Computed values

Formula; Space group; Method; Formation energy [eV/atom]
YMg3Ni8; R3m; r²SCAN; -0.24